Calculated properties

Q: What does HISS give for a Ga dangling bond (backed by three As) with Si in place of the Ga near the interface of Al2O3 on In0.5Ga0.5As(110) (0.8 Å into the In0.5Ga0.5As from interface 2, the lower (110) face of In0.5Ga0.5As against Al2O3) (remark: one site in one model; a hybrid's energy for a metal is a doubtful reference; not checked against measurements)?
A: The passivation reaction energy (negative if exothermic) exchanging atoms with Si and α-Ga (Fermi level at mid-gap of In0.5Ga0.5As) is 1.42 eV.

Task: estimate the r2SCAN result for a Ga dangling bond (backed by three N) with Si in place of the Ga near the interface of SiO2 on the polar faces of GaN (0.6 Å into the GaN from interface 1, the Ga face, (0001), of GaN against SiO2) (remark: one site in one model; not checked against measurements).
Answer: passivation reaction energy (negative if exothermic) exchanging atoms with Si and α-Ga (Fermi level at mid-gap of GaN) -0.20 eV

Q: What does HISS give for a Ga dangling bond (backed by three N) with Si in place of the Ga near the interface of SiO2 on the polar faces of Al0.25Ga0.75N (0.6 Å into the Al0.25Ga0.75N from interface 1, the metal face, (0001), of Al0.25Ga0.75N against SiO2) (remark: one site in one model; its depth differs with its charge; a hybrid's energy for a metal is a doubtful reference; not checked against measurements)?
A: The passivation reaction energy (negative if exothermic) exchanging atoms with Si and α-Ga (Fermi level at mid-gap of Al0.25Ga0.75N) is -0.33 eV.